Simulation summary

tetragonal Si7C [I-42m, No. 121], neutral C_i, 32-atom host supercell, Si-rich regime by r2SCAN → formation energy 2.2 eV
Pd5Cu2Sb [C2/m], neutral Sb vacancy, 32-atom cell, from the pure elements by PET-OMat-S (machine-learned potential) → formation energy 2.8 eV
monoclinic Ga6N5Sb [Pm, No. 6], neutral V_Ga (site 3 of 6), 24-atom cell, μi = μi(pure element) by PBEsol → formation energy -0.4 eV
cubic Cu7In [Fm-3m, No. 225], neutral V_Cu (next to 12 Cu), 32-atom host supercell, In-rich regime by PBEsol → formation energy 1.3 eV
orthorhombic AuInTe2 [Pbcn, No. 60], neutral Li_i, 32-atom cell, μi = μi(pure element) by r²SCAN+rVV10+SOC (remark: doubtful: it includes the strain energy of another functional's geometry) → formation energy -0.6 eV
ZrMo3C2N2 [C2/m], neutral Mo-on-N antisite, 32-atom cell, from the pure elements by PET-OMat-S (machine-learned potential) → formation energy 7.3 eV
orthorhombic CaPdCd [Pnma, No. 62], neutral V_Ca, 24-atom cell, μi = μi(pure element) by HSE06 (remark: doubtful: it includes the strain energy of another functional's geometry) → formation energy 2.6 eV
Mg3In2SnO8 [Cm], neutral Li interstitial, 28-atom cell, from the pure elements by r2SCAN → formation energy 0.1 eV
Cd3ZnSTe3 [Amm2], neutral Zn-on-S antisite, 32-atom cell, from the pure elements by SOGGA (remark: doubtful: it includes the strain energy of another functional's geometry) → formation energy 3.0 eV
Ti5Ru6Sb [Immm], neutral Ru vacancy (next to 6 Ru, 1 Sb and 7 Ti), 24-atom cell, from the pure elements by r²SCAN+SOC (remark: doubtful: it includes the strain energy of another functional's geometry) → formation energy 1.9 eV
hexagonal Ir3Ni [P-6m2, No. 187], neutral Ni_Ir (next to 9 Ir and 3 Ni), 36-atom host supercell, Ir-rich regime by PBEsol → formation energy -0.3 eV
La12AlSn3 [P4/mmm], neutral Sn interstitial, 32-atom cell, from the pure elements by r2SCAN → formation energy 0.8 eV
MgRuFeP2 [I-4m2], neutral Ru vacancy, 25-atom cell, from the pure elements by PET-OMat-S (machine-learned potential) → formation energy 1.2 eV
tetragonal Li5PS [P4/mmm, No. 123], neutral V_S, 56-atom cell, μi = μi(pure element) by HSE06 (remark: doubtful: it includes the strain energy of another functional's geometry) → formation energy 4.7 eV
Sc2GaAlN4 [I-4], neutral Al vacancy, 32-atom cell, from the pure elements by HSE06 (remark: doubtful: it includes the strain energy of another functional's geometry) → formation energy 10.5 eV
orthorhombic MgRuSi4 [Fmmm, No. 69], neutral V_Mg, 24-atom cell, μi = μi(pure element) by PET-OMat-S (machine-learned potential) → formation energy 0.5 eV
hexagonal Zr5In3 [P63/mcm, No. 193], neutral V_Zr (8-fold site), 32-atom host supercell, Zr-rich regime by rMS-RPBEl (remark: doubtful: it includes the strain energy of another functional's geometry) → formation energy 2.5 eV
trigonal RbCdInCl6 [P312, No. 149], neutral H_i, 27-atom cell, μi = μi(pure element) by HSE06 → formation energy 1.8 eV
Sc3FeGa3Sn2 [P-62m], neutral Fe-on-Sn antisite, 27-atom cell, from the pure elements by PET-OMat-S (machine-learned potential) → formation energy 1.4 eV
Ga5NPAs3 [Cm], neutral H interstitial, 30-atom cell, from the pure elements by LDA (remark: doubtful: it includes the strain energy of another functional's geometry) → formation energy -0.7 eV
Y3GaN [Cmcm], neutral N vacancy, 30-atom cell, from the pure elements by PBEsol → formation energy 4.0 eV
Mo4C3 [R3m], neutral Mo vacancy (site 2 of 4), 28-atom cell, Mo-rich by HSE06 (remark: doubtful: it includes the strain energy of another functional's geometry) → formation energy 2.0 eV
Sr2AuAg3Al4 [P-4m2], neutral Sr interstitial, 30-atom cell, from the pure elements by r²SCAN+SOC (remark: doubtful: it includes the strain energy of another functional's geometry) → formation energy 2.7 eV
PtPdTe2Se2 [Pc], neutral Te-on-Se antisite (next to 1 Pd, 2 Pt and 1 Te), 24-atom cell, from the pure elements by LDA (remark: doubtful: it includes the strain energy of another functional's geometry) → formation energy -0.1 eV